First-principles data

According to r2SCAN meta-GGA, polar orthorhombic (Pca21) Hf0.5Zr0.5O2 with uncompensated vacancies on 1.56% of the O sites (stress-free, one quasi-random Hf16Zr16O63 cell) (remark: not checked against measurements) has a Hill bulk modulus, B_H of 211 GPa and a Hill-averaged shear modulus of 111 GPa.

At the RPBE//rev-vdW-DF2 level, the reaction MoCl₄(g) + 4 SiH₃N(CH₃)₂(g) → MoSi₂(s) + 4 HN(CH₃)₂(g) + 2 SiCl₂(g) + 4 H₂(g) (remark: this method missed its lab check, putting depositions too far uphill) shows a ΔE_elec of reaction of -0.63 eV, a Gibbs free energy of reaction at 200 °C and 1 bar partial pressure of each gas of -3.37 eV, a Gibbs free energy of reaction at 300 °C and 1 bar partial pressure of each gas of -3.94 eV and a Gibbs free energy of reaction at 400 °C and 1 bar partial pressure of each gas of -4.51 eV.

According to r2SCAN+rVV10, a Cl atom (bonded to Si, and to Ni of the surface; one of 2 alike) of intact adsorbed SiCl4 on clean NiSi(010) surface (indexed in Pnma with b as the shortest axis) (areal coverage of 0.89 per square nanometer) (remark: the thin slab distorts; the surface is metastable, as it has a lower form; at best metastable, as a reacted form is lower) has a Cl-Si bond distance of 2.38 Å, a Cl–Ni(surf) bond length of 2.34 Å and a height relative to the topmost heavy atom of the surface before adsorption of 2.1 Å.

According to HSE06 on r2SCAN geometries, an In atom (neighbours O at 2.09, 2.10, 2.12, 2.17 and 2.33 Å; nearest metal Ga at 3.14 Å; 2.46 Å from the defect) at an O vacancy (charge +1; the missing O was bonded to 3 In and 2 Zn; nearest metals In at 2.4 Å, Zn at 2.4 Å, In at 2.5 Å, Zn at 2.5 Å and In at 2.6 Å) in amorphous InGaZnO_x (In/Ga/Zn molar ratio 4/1/1) (remark: not checked against measurements; a learned potential made the glass; it may ionize in a larger cell; this method's Ga and In couplings were 30 to 70% too small in two measured radicals; the isotropic part lacks core polarization; this form is never the stable one in HSE06) has an isotropic ¹¹⁵In HFCC of 191 MHz, a ¹¹⁵In A-tensor principal value (smallest by absolute value) of 186 MHz, an intermediate-magnitude principal value of the ¹¹⁵In hyperfine tensor of 186 MHz and a ¹¹⁵In hyperfine coupling tensor principal component (largest in magnitude) of 200 MHz.